Simulation summary

crystal & symmetry & functional & volume [Å³ per atom] \\
\hline
hexagonal CaHgOS & P6$_3$mc, hexagonal & r²SCAN & 20 \\